First-principles data

Calculations on gaseous Ti(NEt2)2 (name: bis(diethylamido)titanium) with binary-encounter-Bethe (BEB) theory on G0W0 levels//ωB97X-D3(BJ) (remark: not checked against measurements) yield an electron-impact total ionization cross section (TICS) at 50 eV of 33.2 Å², an electron-impact total ionization cross section (TICS) at 70 eV of 34.8 Å², an electron-impact total ionization cross section (TICS) at 100 eV of 33.6 Å², an electron-impact total ionization cross section (TICS) at 200 eV of 26.5 Å², an electron-impact total ionization cross section (TICS) at 500 eV of 15.5 Å² and an electron-impact total ionization cross section (TICS) at 1000 eV of 9.38 Å².

Calculations on a Zn atom (bonded to 4 O; 3.08 Å from the defect) at interstitial H (charge +1; as a hydroxyl; nearest metals Ga at 2.4 Å, Zn at 2.6 Å, Ga at 2.7 Å, Ga at 2.9 Å and Zn at 3.0 Å) in amorphous In-Ga-Zn oxide (In:Ga:Zn = 1:3:2) with HSE06 on r2SCAN geometries (remark: such values missed their lab check; a learned potential made the glass; the sign means little, as η is near 1) yield an electric quadrupole interaction constant C_Q(⁶⁷Zn) of -8.5 MHz.

With DD-r2SCAN + one-dimensional multiphonon theory with HSE06 coupling, we obtain for Al on Si's site next to Sn on Si's site in α-quartz SiO2 in P3221 (net spin 0 μB at charge -1 and 1 μB at charge -2) (remark: the same atoms are lower as another defect; the pair isn't bound at some charges; the repulsion is overstated; such values missed their lab check badly, and real capture can be far faster) an electron capture cross-section σ<sub>n</sub> at 300 K via direct multiphonon emission, defect charge q = -1 before capture of 3.8e-18 cm².

Calculations on Al on Si's site next to O on C's site in 4H-SiC in P63mc (in its lowest form at each charge) with DD-r2SCAN (remark: not checked against measurements) yield a relaxation volume at charge -1, Fermi level at the top of the valence band of 5.7 Å3, a relaxation volume for q = -1, E<sub>F</sub> at the CBM of 5.3 Å3, a sensitivity of the defect formation energy to biaxial tensile strain in the (001) plane, charge state -1, electron chemical potential at the VBM of -124 meV/%, a rate of change of the formation energy with uniaxial-stress tensile strain along [100], q = -1, Fermi energy at the valence band edge, lowest value over orientations of -141 meV/% and a maximum strain derivative of the defect formation energy over orientations, uniaxial tension along [100], charge state -1, Fermi level at the VBM of 13 meV/%.

Calculations on Hf<sub>Mg</sub> in ordered Mg<sub>0.25</sub>Zn<sub>0.75</sub>Se in P-43m (alloy with an ordered atomic arrangement) with HSE06 yield a ZPL energy for hole capture by the +1 charge state of 1.89 eV, a reorganisation energy λ for hole capture by a centre of charge +1 of 0.32 eV, a mean energy of the phonons coupled to hole capture by a centre of charge +1 of 24 meV, a HR factor S, lower limit (h⁺ capture, charge state +1) of 13.3, a classical barrier height E<sub>b</sub> for nonradiative h⁺ capture at q = +1 of 1.88 eV and a PL band maximum ħω_max for radiative capture of a VBM hole in charge state +1 of 1.56 eV.

Calculations on Zn(C<sub>2</sub>H<sub>5</sub>)<sub>2</sub>* + WCl<sub>5</sub>* → Zn(C<sub>2</sub>H<sub>5</sub>)<sub>2</sub>Cl* + WCl<sub>4</sub>* on W(110) with RPBE//rev-vdW-DF2 (remark: this method puts whole depositions too far uphill; a bond is so stretched that an adsorbate may be little more than its pieces) yield a reaction energy E<sub>rxn</sub>, non-interacting separate adsorbates of 0.49 eV.

With PBEsol, we obtain for the band of the Hf-F stretch of F bonded to Hf and W (mixed with the antisymmetric W-F stretch of F bonded to Hf and W; skeletal bend at W bonded to five F and two O; the lower in wavenumber of 2 such; one mode per cell) at the reacting site after the step O-H* + WF6 → O-WF5* + HF on HfO<sub>2</sub>(-111) (monoclinic, hydroxylated, terminal OH 2.3/nm², bridging OH 2.3/nm²) (in-plane cell area of 1.3 nm²) (remark: such values missed their lab check in r2SCAN+rVV10; other bonds also changed, which the equation doesn't show; the product may have lower forms) a wave number (harmonic) of 439 cm⁻¹.

Calculations on the dissociation of adsorbed Mo(CH<sub>2</sub>CHCHCH<sub>2</sub>)<sub>3</sub> into adsorbed Mo(CH<sub>2</sub>CHCHCH<sub>2</sub>)<sub>2</sub>(CH<sub>2</sub>CHCHCH) and H on CH<sub>2</sub>CHCHCH<sub>2</sub>-precovered Mo(110) (1.7 CH<sub>2</sub>CHCHCH<sub>2</sub> per nm²) (in-plane cell area 1.75 nm²) with rev-vdW-DF2 (remark: this method missed its lab check on clean surfaces' barriers; the clean surface was searched harder than the layer) yield a transition-state destabilisation relative to the clean surface, both energies referenced to the gas (positive = less stable) of 2.81 eV.

With HSE06, we obtain for P on In's site near the interface of pseudomorphic In0.5Ga0.5As on InP(001) (6.8 Å into the InP from interface 1, at a site bonded to 4 P) (remark: one site in one model; shallow levels aren't counted) a stable defect charge at E<sub>F</sub> − E<sub>V</sub> = 0, with E<sub>V</sub> that of In<sub>0.5</sub>Ga<sub>0.5</sub>As of 2 e and a stable charge q at the In<sub>0.5</sub>Ga<sub>0.5</sub>As conduction-band edge Fermi level position of 1 e.

With harmonic transition-state theory on optB88-vdW//rev-vdW-DF2, we obtain for the elementary step *CH<sub>2</sub>CHCH → *CHCHCH + *H on the Si/Ti-terminated (131) facet of TiSi<sub>2</sub> (C54 structure, a < b < c) (remark: the same calculation in rev-vdW-DF2 missed its lab check on barriers) a log10 of the forward rate coefficient in s⁻¹ at 200 °C of 5.7, a log10 of the forward rate coefficient in s⁻¹ at 300 °C of 6.9, a log10 of the forward rate coefficient in s⁻¹ at 400 °C of 7.7 and a log10 of the reverse rate constant in s⁻¹ at 300 °C, per site at unit coverages of 7.6.

Calculations on a Zn atom (neighbours O at 1.92, 1.96, 2.04 and 2.04 Å; nearest metal Ga at 2.89 Å; 2.39 Å from the defect) at an O vacancy (charge +2; the missing O was bonded to 2 In, 1 Ga and 1 Zn; nearest metals Ga at 2.1 Å, Zn at 2.4 Å, In at 2.4 Å, In at 2.7 Å and Ga at 3.0 Å) in amorphous phase of In-Ga-Zn-O with 2:1:2 cation stoichiometry with LAK ΔSCF on r2SCAN geometries (remark: not checked against measurements; a learned potential made the glass; includes a lasting rearrangement of the glass; without the cell's charged background, about 0.2 eV higher per unit of positive charge) yield a Zn 2p XPS binding energy shift vs. the mean over Zn atoms in the defect-free film of 0.32 eV.

With r2SCAN+rVV10, we obtain for the GaN(10-10)-supported Ti_4 cluster (bare support) (lowest-energy structure found, unreacted with the surface) (remark: this method missed its lab check; rests on an intact structure that is metastable against reacting with the surface; the program warned about an electronic state; the flat form isn't level) an energy per metal atom referenced to the bulk phase of the metal of 0.49 eV, an E<sub>bind</sub> per atom, free-atom reference (positive = stable) of 4.39 eV and an energy to split into supported clusters of 2 and 2 atoms of -0.67 eV.